{"compound": "low-cristobalite SiO2(101) (single-silanol coverage: 4.9 nm⁻²)", "system": "band of the O-H stretch of OH bonded to Si (one mode per cell) at the reacting site after the step O-SiMe3* + AlCl3 → O-AlCl2* + SiMe3Cl (earlier: SiMe3(NMe2) binds at O-H and loses NMe2 as HNMe2), 1.6 nm² surface cell", "method": "PBEsol", "remark": "not checked against measurements; the product may have lower forms", "surface-normal component of the infrared intensity per cell [km/mol]": 7.0}
{"compound": "hydroxylated m-HfO2(-111) with 2.3 terminal and 2.3 bridging OH groups per nm²", "system": "band of the bend of OH bonded to two Hf (the 2nd highest in wavenumber of 4 such; one mode per cell) at the reacting site before the step O-H* + O-MoO2Cl* → (O)2MoO2* + HCl (earlier: MoO2Cl2 binds at O-H and loses Cl as HCl), 1.3 nm² surface cell", "method": "r2SCAN+rVV10", "remark": "not checked against measurements; other bonds also changed, which the equation doesn't show", "surface-normal component of the infrared intensity per cell [km/mol]": 10}
{"compound": "silicon (100)-(2×1) surface with one OH group and one hydrogen atom per dimer and the groups lined up on one side of the row", "system": "band of the bend of OH bonded to Si (2 modes per cell) at the reacting site before the step O-H* + MoO2Cl2 → O-MoO2Cl* + HCl, 1.2 nm² surface cell", "method": "r2SCAN+rVV10", "remark": "not checked against measurements", "surface-normal component of the infrared intensity per cell [km/mol]": 34}
{"compound": "Ru(0001) with no preadsorbed species", "system": "band of the C-H stretch of CH3 bonded to N (the 5th highest in wavenumber of 5 such; one mode per cell) at the reacting site after the step Hf(NMe2)4 → Hf(NMe2)3* + NMe2*, 1.0 nm² surface cell", "method": "r2SCAN+rVV10", "remark": "not checked against measurements; the product may have lower forms", "surface-normal component of the infrared intensity per cell [km/mol]": 0.7}
{"compound": "amorphous InGaZnO4 slab bearing 6.9 OH per square nanometer of surface", "system": "band of the bend of OH bonded to Ga (one mode per cell) at the reacting site before the step O-SnMe3* + H2O → O-SnMe2(OH)* + CH4 (earlier: SnMe4 binds at O-H and loses Me as CH4), 1.2 nm² surface cell", "method": "PBEsol", "remark": "not checked against measurements; one small patch, and a learned potential made the glass", "surface-normal component of the infrared intensity per cell [km/mol]": 14}
{"compound": "β-Si3N4(0001) (NH2: 6.0 nm⁻², NH: 6.0 nm⁻²)", "system": "band of the C-O stretch of CO bonded to Ru (the higher in wavenumber of 2 such; one mode per cell) at the reacting site after the step Ru(dmbd)(CO)3 → Ru(dmbd)(CO)2* + CO (dmbd = 2,3-dimethylbutadiene), 1.5 nm² surface cell", "method": "r2SCAN+rVV10", "remark": "not checked against measurements; the product may have lower forms", "surface-normal component of the infrared intensity per cell [km/mol]": 1.9}
{"compound": "bare Ir(111)", "system": "band of the bend of CH bonded to two C and Co (the 5th highest in wavenumber of 6 such; 2 modes per cell) at the reacting site after the step CoCp(CO)2 → Co(C5H5)(CO)* + CO*, 1.0 nm² cell", "method": "PBEsol", "remark": "not checked against measurements; the product may have lower forms", "surface-normal component of the infrared intensity per cell [km/mol]": 1.8}